First-principles data

## (110)-oriented ordered Hf0.5Zr0.5O2 surface (I4_1/a), 7.1 Å film
RPBE results
CBM depth below vacuum: 1.98 eV